Computed values

GaTi3C (C2/m) | OFR2 | density of states within about 0.2 eV of the Fermi level 0.739 states/eV per atom